Computed values

Task: estimate the DFT (r2SCAN) result for an O atom (bonded to 3 Ga; 3.93 Å from the defect) at interstitial H (charge -1; as a hydroxyl; nearest metals Ga at 2.3 Å, Ga at 2.5 Å, Ga at 2.6 Å, Ga at 2.7 Å and Ga at 2.7 Å) in amorphous InGaO_x (In/Ga = 1/5) (remark: not checked against measurements; a learned potential made the glass; metals trap two of the electrons, and in HSE06 such forms are almost never as stable as charge +1; includes a lasting rearrangement of the glass; without the cell's charged background, about 0.2 eV higher per unit of positive charge; with the core hole its sign may differ).
Answer: initial-state O 1s binding-energy shift (relative to its element's mean in the defect-free film) 0.36 eV and initial-state O 1s binding-energy shift (relative to the same atom without the defect) -0.36 eV

Q: What does DFT (r2SCAN) give for an O atom (neighbours Ga at 1.84 Å (which has 4 O), Ga at 1.98 Å (4 O), Ga at 2.12 Å (5 O), Ga at 2.25 Å (5 O); 2.4 Å from the defect) at an O vacancy holding two H (charge 0; as two H on metals; the missing O was bonded to 3 Ga; nearest metals Ga at 1.7 Å, Ga at 1.9 Å, Ga at 2.1 Å, Zn at 2.9 Å and Ga at 3.0 Å) in amorphous Ga-Zn oxide (Ga:Zn = 5:1) (remark: not checked against measurements; a learned potential made the glass; with the core hole its sign may differ)?
A: The initial-state O 1s binding-energy shift (relative to its element's mean in the defect-free film) is -0.48 eV and the initial-state O 1s binding-energy shift (relative to the same atom without the defect) is -0.48 eV.

Task: estimate the DFT (r2SCAN) result for an O atom (of a hydroxyl; neighbours Zn at 1.94 Å (which has 4 O), Zn at 2.03 Å (4 O), In at 2.49 Å (4 O); H at 0.979 Å; 0.98 Å from the defect) at interstitial H (charge -1; as a hydroxyl; nearest metals Zn at 2.3 Å, Zn at 2.4 Å, In at 3.0 Å, Ga at 3.0 Å and In at 3.0 Å) in melt-quenched amorphous InGaZnO4 (quench rate 270 K/ps) (remark: not checked against measurements; a learned potential made the glass; metals trap two of the electrons, and in HSE06 such forms are almost never as stable as charge +1; without the cell's charged background, about 0.2 eV higher per unit of positive charge; with the core hole its sign may differ).
Answer: initial-state O 1s binding-energy shift (relative to its element's mean in the defect-free film) 0.87 eV and initial-state O 1s binding-energy shift (relative to the same atom without the defect) 0.74 eV